Simulation summary

F on O's site in amorphous In2O3, at an O site originally bonded to In at 2.09 Å, In at 2.14 Å, In at 2.21 Å, In at 2.27 Å, Fermi level at the conduction band minimum, against ½F2 and ½O2 / DD-PBE0 (remark: a learned potential made the glass; not checked against measurements; one site in one model) / formation energy (charge +1): -1.28 eV
fluorine incorporated in place of oxygen in an amorphous Ga-Zn-O network (Ga-to-Zn ratio of 1 to 1), at an O site originally bonded to Ga at 1.80 Å, Ga at 1.83 Å, Zn at 1.95 Å, Fermi level at the conduction band minimum, against ½F2 and ½O2 / HSE06 (relaxed in HSE06) (remark: a learned potential made the glass; not checked against measurements; one site in one model) / formation energy (charge +1): -0.18 eV / formation energy (charge -1): 0.64 eV
Si2/t-MoSi2(112) (Si-terminated) / rev-vdW-DF2 (remark: this method missed its lab check; the surface itself rearranges) / formation energy (against SiH4(g) and H2(g)): -0.43 eV
O-site Cl dopant in amorphous InGaZnO (In/Ga/Zn = 3/2/1), at an O site originally bonded to Zn at 2.01 Å, In at 2.04 Å, In at 2.10 Å, Fermi level at the conduction band minimum, against ½Cl2 and ½O2 / r2SCAN meta-GGA (remark: a learned potential made the glass; not checked against measurements; one site in one model) / formation energy (charge +1): 0.71 eV
Ru(acac) adsorbed on Ru(0001), acac: acetylacetonate / optB88-vdW//rev-vdW-DF2 (remark: the same calculation in rev-vdW-DF2 missed its lab check) / formation energy (against Ru(s), CH4(g), H2O(g) and H2(g)): 4.82 eV
F on O's site in amorphous In-Ga oxide (In:Ga = 3:1), at an O site originally bonded to Ga at 1.85 Å, In at 2.17 Å, In at 2.31 Å, In at 2.32 Å, Fermi level at the conduction band minimum, against ½F2 and ½O2 / DD-PBE0 (remark: a learned potential made the glass; not checked against measurements; one site in one model; includes a lasting rearrangement of the glass) / formation energy (charge -1): 2.18 eV
SiICH3/t-WSi2(112) (Si-terminated) / RPBE//rev-vdW-DF2 (remark: the same calculation in rev-vdW-DF2 missed its lab check) / formation energy (against CH4(g), SiH4(g), HI(g) and H2(g)): -0.58 eV
Ni(111) with adsorbed cyclo-C(CH2CH3)CH2CH2CHCH / RPBE//rev-vdW-DF2 (remark: the same calculation in rev-vdW-DF2 missed its lab check) / formation energy (against CH4(g) and H2(g)): 7.71 eV
AlH(CH3)2I adsorbed on Al-terminated θ-CuAl2(001) / rev-vdW-DF2 (remark: this method missed its lab check) / formation energy (against Al(s), CH4(g), HI(g) and H2(g)): -1.42 eV
Cl_O in low-density a-InGaZnO4 (5.53 g/cm³), at an O site originally bonded to Ga at 1.85 Å, Zn at 1.93 Å, In at 2.14 Å, Fermi level at the conduction band minimum, against ½Cl2 and ½O2 / DD-PBE0 (remark: a learned potential made the glass; not checked against measurements; one site in one model; the ion has left its site, so it's more like an interstitial near a neutral vacancy; includes a lasting rearrangement of the glass) / formation energy (charge -1): 1.24 eV
Al(C2H5)2 on the Al/Sc-terminated (111) surface of Al3Sc / r2SCAN+rVV10//rev-vdW-DF2 (remark: the same calculation in rev-vdW-DF2 missed its lab check) / formation energy (against Al(s), CH4(g) and H2(g)): 1.96 eV
Ir(C2H4)2 adsorbed on Si-terminated IrSi(011) (axes b < a < c) / RPBE//rev-vdW-DF2 (remark: the same calculation in rev-vdW-DF2 missed its lab check) / formation energy (against Ir(s), CH4(g) and H2(g)): 3.88 eV
CH3CCCCH3 on the Al/Ni-terminated (110) surface of NiAl / RPBE//rev-vdW-DF2 (remark: the same calculation in rev-vdW-DF2 missed its lab check) / formation energy (against CH4(g) and H2(g)): 6.93 eV
Cp adsorbed on Al-terminated γ-TiAl(110) / optB88-vdW//rev-vdW-DF2 (remark: the same calculation in rev-vdW-DF2 missed its lab check) / formation energy (against CH4(g) and H2(g)): 5.24 eV
Ti(CH3)Cp2 adsorbed on Si-terminated C49-TiSi2(021) (axes a < c < b) / r2SCAN+rVV10//rev-vdW-DF2 (remark: the same calculation in rev-vdW-DF2 missed its lab check; some starts fell apart, so it may be short-lived) / formation energy (against Ti(s), CH4(g) and H2(g)): 10.82 eV
CH2CHCH/Mo(110) adsorption system / rev-vdW-DF2 (remark: this method missed its lab check) / formation energy (against CH4(g) and H2(g)): 1.44 eV